DFT results

otherwise hydrogen-covered silicon (001)-(2×1) surface, reaction Cl* + H* → HCl(g) (recombinative desorption) at neighbouring atoms of two dimers in one row (Si-Cl and Ge-H), A = 2.36 nm² per surface cell
functional: HSE06-D3(BJ)//r2SCAN+rVV10
remark: r2SCAN+rVV10 missed its lab check on barriers; a lower path may exist; a spin crossing wasn't calculated; no saddle was found
forward reaction barrier, E_a,fwd: 2.87 eV

aqueous cleavage of the Si-F bond of Si(SiH3)3-F (a cluster model of silicon after a halogen's etch) by HO2⁻ (keeping its O-O bond), extra explicit waters: 3, etchant: 1 M, mechanism: associative, path: alternative to the lowest found
functional: LC-ωPBE-D3(BJ)/SMD//B3LYP-D4
remark: this method missed its lab check; rough, as a constrained structure stands in for a saddle
Gibbs energy of activation at 25 °C taken as the largest increase from the reactants or any preceding minimum: 45.5 kJ/mol

elementary step acac* + HCOOH* -> Hacac* + HCOO* on the Mo(110) surface, Hacac: acetylacetone (enol), acac: acetylacetonate
functional: harmonic transition-state theory on rev-vdW-DF2
remark: this method missed its lab check on barriers
log10(k_f/s⁻¹) at 200 °C, per site at unit coverages: 8.7
log10(k_f/s⁻¹) at 300 °C, per site at unit coverages: 9.3
log10(k_f/s⁻¹) at 400 °C, per site at unit coverages: 9.7
300 °C reverse rate constant per site at unit coverages, log10(k/s⁻¹): 10.5

amorphous In-Ga-Zn oxide (In:Ga:Zn = 4:2:3), H atom (of a hydroxyl; nearest O at 1.013 and 1.58 Å; its O has In at 2.08 Å (which has 5 O), In at 2.10 Å (6 O)) at interstitial H (charge -1; as a hydroxyl; nearest metals In at 2.6 Å, In at 2.7 Å, In at 2.8 Å, In at 2.8 Å and Zn at 3.1 Å)
functional: HSE06 on r2SCAN geometries
remark: such values missed their lab check, which had only other elements; a learned potential made the glass; it may ionize in a larger cell; metals trap two of the electrons, and in HSE06 such forms are almost never as stable as charge +1; includes a lasting rearrangement of the glass
²H C_Q: 0.163 MHz
η (EFG): 0.14

the reaction MoCl4* + Si* → MoCl3* + SiCl* on Si-terminated Mo3Si(110)
functional: r2SCAN+rVV10//rev-vdW-DF2
remark: this method puts whole depositions too far uphill
Δ_rE for separately adsorbed species: -0.39 eV

amorphous mixed oxide of indium, gallium and zinc in the atomic proportions 4:1:1, In atom (bonded to 5 O; 3.23 Å from the defect) at interstitial H (charge -1; as H on metal; nearest metals In at 1.8 Å, In at 2.1 Å, Zn at 2.2 Å, Zn at 2.8 Å and Ga at 3.0 Å)
functional: HSE06 on r2SCAN geometries
remark: such values missed their lab check, which had only other elements; a learned potential made the glass; the structure isn't a minimum in HSE06; usually not the lowest form at this charge; the sign means little, as η is near 1
¹¹⁵In NMR quadrupolar coupling parameter C_Q: 173 MHz

gaseous GeCl4(PH3)
functional: PBE0-D3(BJ)
R(Ge-Cl), central atom-ligand: 2.115 Å
R(Ge-P), central atom-ligand: 4.079 Å
partial charge on the central Ge from IAO population analysis: 1.03 e
QTAIM charge on the central Ge: 1.99 e

reaction 1/2 [NiCl2]2(g) + 5/6 Si3H8(g) → NiSi2(s) + 1/2 SiCl4(g) + 10/3 H2(g)
functional: RPBE//rev-vdW-DF2
remark: this method missed its lab check, putting depositions too far uphill
reaction energy (electronic): -3.13 eV
Gibbs free energy of reaction at 200 °C and 1 bar partial pressure of each gas: -4.12 eV
Gibbs free energy of reaction at 300 °C and 1 bar partial pressure of each gas: -4.30 eV
Gibbs free energy of reaction at 400 °C and 1 bar partial pressure of each gas: -4.48 eV

orthorhombic zirconium cobalt phosphide (ZrCoP) in Pnma, No. 62, after r2SCAN structural relaxation, unit cell with b < a < c
functional: r2SCAN + Boltzmann transport with a constant relaxation time
remark: this method missed its lab check on Hall coefficients for a constant mean free path
low-field ordinary Hall constant at 295 K for a field applied along the a direction (positive if hole-like): -169 ×10⁻¹⁰ m³/C
ordinary R_H (B ∥ b, B → 0, 295 K): 10.7 ×10⁻¹⁰ m³/C
initial slope dρ_H/dB of the ordinary Hall resistivity at 295 K for B ∥ c (negative if electron-like): 107 ×10⁻¹⁰ m³/C
ordinary ⟨R_H⟩ (295 K, B → 0, orientation average): -17.3 ×10⁻¹⁰ m³/C

5-fold site on the ScF₃(100) surface, reaction Sc* + 3 F* + SiBr4(g) → Sc vacancy + ScF2Br(g) + SiFBr3(g) at a top Sc atom (originally bonded to 5 F), surface area of 1.62 nm² per cell
functional: HSE06-D3(BJ)//r2SCAN+rVV10
remark: r2SCAN+rVV10 missed its lab check on which materials etch; the vacancy's form may be peculiar to r2SCAN+rVV10
overall reaction energy per removed atom: 5.43 eV

the gas-phase dissociative electron attachment e⁻ + RuO3 → RuO2⁻ + O
functional: B2GP-PLYP-D3(BJ)//ωB97X-D3(BJ)
remark: not checked against measurements
thermochemical threshold at 0 K: 2.68 eV

gas-phase dissociation SiMeF⁻ → SiF + CH3⁻
functional: ωB97M-V//ωB97X-D3(BJ)
remark: not checked against measurements
ΔE of dissociation at 0 K: 3.50 eV

F-Si(100) surface (2×1, 1 F on each dimer atom), etch step (*O)(*Si)(*SiF)SiF + HF(g) → (*O)(*Si)SiF2 + *SiHF (HF breaking the Si-Si dimer bond; O inserted in one of its back bonds), simulation cell of 1.18 nm²
functional: transition-state theory on rev-vdW-DF2//r2SCAN+rVV10
remark: r2SCAN+rVV10 missed its lab check on barriers
log10 of the reaction rate per free site in s⁻¹ from the gas phase at 1 Torr and 25 °C: -15.3
log10 of the reaction rate per free site in s⁻¹ from the gas phase at 1 Torr and 250 °C: -7.4
log10 of the reaction rate per free site in s⁻¹ from the gas phase at 1 Torr and 600 °C: -3.0
log10 k (k in s⁻¹, reaction from the adsorbed state, 25 °C): -10.9
log10 k (k in s⁻¹, reaction from the adsorbed state, 250 °C): -1.1
log10 k (k in s⁻¹, reaction from the adsorbed state, 600 °C): 4.0

cyclo[C(CHC)CCHCHCH]* + O* → cyclo[C(CHC)CCCHCH]* + OH* on Rh(211)
functional: harmonic transition-state theory on r2SCAN+rVV10//rev-vdW-DF2
remark: the same calculation in rev-vdW-DF2 missed its lab check on barriers; the slab's lower magnetic state isn't used
log10(k_f/s⁻¹) at 200 °C, per site at unit coverages: -2.1
log10(k_f/s⁻¹) at 300 °C, per site at unit coverages: 0.5
log10(k_f/s⁻¹) at 400 °C, per site at unit coverages: 2.3
300 °C reverse rate constant per site at unit coverages, log10(k/s⁻¹): -0.1

L12 ZrPt₃, r2SCAN-relaxed structure
functional: LAK + Boltzmann transport with a constant mean free path
remark: the same calculation in r2SCAN missed its lab check; the mean Hall coefficient's sign depends on the scattering that is assumed
ordinary low-field Hall coefficient R_H at 295 K (negative for electrons): -30.6 ×10⁻¹⁰ m³/C

the reaction CH2C(O)CHCHCHCH* + O* → CHCHCHCHC(CH)O* + OH* on Ir(211)
functional: RPBE//rev-vdW-DF2
remark: not checked against measurements
Δ_rE for separately adsorbed species: 0.14 eV